DFT results

Zr3Co34Ga33 (P4/m) was studied in DFT (r2SCAN), where its volume per atom equals 12.2 A^3/atom.
gamma-CuI (F-43m, No. 216) was studied in the study of doping limits (r²SCAN, against HSE06's band edges), where its Fermi-level limit for hole doping, measured upward from the top of the valence band equals -0.53 eV and its n-type Fermi-level pinning position below the conduction band edge equals 2.17 eV.
Within hybrid DFT (HSE06), YWN3 (Pnma) is found to have a calculated smallest direct band-gap energy E_g,dir of 3.19 eV, a bandgap calculated with spin–orbit coupling (SOC) of 3.11 eV, a density of 7.09 g/cc and an energy relative to competing phases of -119 meV atom⁻¹.
The (10-14) surface of Ac3AsSe3 (R3c) was studied in DFT (r2SCAN), where its γ_surf equals 0.82 J/m^2.
Ga12BaO19 (P63mc, No. 186) was studied in hybrid DFT (HSE06), where its volume per atom equals 10.5 A^3/atom.
Within r²SCAN+rVV10, ordered KSb0.5As0.5 (P21/c, No. 14) is found to have a net magnetic moment μ of 0.00 μ_B/atom.
Within hybrid DFT (HSE06), ZnNaP (P63/mmc, No. 194) is found to have a calculated smallest direct band-gap energy E_g,dir of 1.96 eV.
The (100) facet of AlLaO3 (I4/mcm, No. 140) was studied in DFT (r2SCAN), where its γ_surf equals 1.50 J/m^2.